* SrPuO4(11-20) slab (space group R-3m, #166), thickness t = 5.8 Å: LDA+U (remark: doubtful) near-Fermi-level density of states (DOS, window half-width ≈ 0.2 eV) 0.677 states/eV per atom, spin polarization ratio near the Fermi energy 42.06 %
* RhCu5Al6(010) slab (space group Cmmm, #65), thickness t = 18.9 Å: GAM near-Fermi-level density of states (DOS, window half-width ≈ 0.2 eV) 0.240 states/eV per atom
* FeCo5Pd2(11-20) slab (space group P3m1, #156), thickness t = 3.8 Å: DFT (r2SCAN) near-Fermi-level density of states (DOS, window half-width ≈ 0.2 eV) 0.839 states/eV per atom, spin polarization ratio near the Fermi energy -61.53 %, largest local spin magnetic moment μ_spin 3.277 μ_B
* ScPdIn2(110) slab (space group C2/m, #12), thickness t = 6.7 Å: DFT (PBEsol) (remark: doubtful) near-Fermi-level density of states (DOS, window half-width ≈ 0.2 eV) 0.835 states/eV per atom
* CrAl3, thin film exposing the (0001) face, around 9 angstroms thick, outermost aluminum swapped out for indium: HSE12s near-Fermi-level density of states (DOS, window half-width ≈ 0.2 eV) 0.266 states/eV per atom, spin polarization ratio near the Fermi energy -67.37 %, largest local spin magnetic moment μ_spin 3.847 μ_B
* Zr4CoPd(101) slab (space group P4/mcc, #124), thickness t = 8.2 Å: DFT (PBEsol) near-Fermi-level density of states (DOS, window half-width ≈ 0.2 eV) 1.173 states/eV per atom
* MgAuZn2(100) slab (space group I-4m2, #119), thickness t = 6.1 Å: hybrid DFT (HSE06) (remark: doubtful) near-Fermi-level density of states (DOS, window half-width ≈ 0.2 eV) 0.340 states/eV per atom
* Cr4InAlC2 (space group P-6m2, #187): DFT (r2SCAN) near-Fermi-level density of states (DOS, window half-width ≈ 0.2 eV) 0.753 states/eV per atom
* BaPt4Si4(100) slab (space group I4/m, #87), thickness t = 16.9 Å: r2SCAN+SOC (remark: doubtful) near-Fermi-level density of states (DOS, window half-width ≈ 0.2 eV) 0.281 states/eV per atom
* Zr4C2SbS (space group P-6m2): DFT (PBEsol) near-Fermi-level density of states (DOS, window half-width ≈ 0.2 eV) 0.330 states/eV per atom, isotropic shear modulus μ (Hill approximation) 88.88 GPa, E_VRH 225.3 GPa, C11 247.7 GPa, C12 116.0 GPa, C13 111.2 GPa
* Pd4Cu5 (space group Immm, #71): DFT-LDA near-Fermi-level density of states (DOS, window half-width ≈ 0.2 eV) 0.525 states/eV per atom
* MgScRhPt(110) slab (space group F-43m, #216), thickness t = 8.9 Å: MS-B86bl (remark: doubtful) near-Fermi-level density of states (DOS, window half-width ≈ 0.2 eV) 0.372 states/eV per atom
* NbFeNiGa (space group I-4m2): hybrid DFT (HSE06) near-Fermi-level density of states (DOS, window half-width ≈ 0.2 eV) 0.114 states/eV per atom
* Hf3Se4(110) slab (space group C2/m, #12), thickness t = 13.7 Å: r2SCAN+SOC near-Fermi-level density of states (DOS, window half-width ≈ 0.2 eV) 0.456 states/eV per atom
* TiPo (space group P63/mmc, #194): rev-vdW-DF2 near-Fermi-level density of states (DOS, window half-width ≈ 0.2 eV) 0.860 states/eV per atom, mean Fermi speed 1.924 10⁵ m/s
* Ag2PdSn(11-20) slab (space group P-6m2, #187), thickness t = 7.5 Å: hybrid DFT (HSE06) (remark: doubtful) near-Fermi-level density of states (DOS, window half-width ≈ 0.2 eV) 0.338 states/eV per atom
* Sc2NiAl4Si2, (001) film, about 9 Å thick (on the ordered crystal's own axes): DFT (PBEsol) near-Fermi-level density of states (DOS, window half-width ≈ 0.2 eV) 0.641 states/eV per atom
* NiSe (space group R-3m, #166), 2D sheet, 4-layer stack: rVV10 near-Fermi-level density of states (DOS, window half-width ≈ 0.2 eV) 0.841 states/eV per atom
* Mg3Sc4Cu(110) slab (space group P4/mmm, #123), thickness t = 4.6 Å: DFT (r2SCAN) near-Fermi-level density of states (DOS, window half-width ≈ 0.2 eV) 0.903 states/eV per atom
* Au5Ag2(001) slab (space group C2/c, #15), thickness t = 3.7 Å: rev-vdW-DF2 near-Fermi-level density of states (DOS, window half-width ≈ 0.2 eV) 0.362 states/eV per atom
* ScGaAl, (001) film, about 8 Å thick (on the ordered crystal's own axes): DFT-LDA near-Fermi-level density of states (DOS, window half-width ≈ 0.2 eV) 0.635 states/eV per atom
* Ti6CN3(001) slab (space group P21/m, #11), thickness t = 8.3 Å: rVV10 near-Fermi-level density of states (DOS, window half-width ≈ 0.2 eV) 0.656 states/eV per atom
* NiCuAl (space group Cmcm, #63): EV93 near-Fermi-level density of states (DOS, window half-width ≈ 0.2 eV) 0.301 states/eV per atom
* HfPtPdCu(100) slab (space group I-4m2, #119), thickness t = 4.0 Å: r2SCAN+SOC near-Fermi-level density of states (DOS, window half-width ≈ 0.2 eV) 0.716 states/eV per atom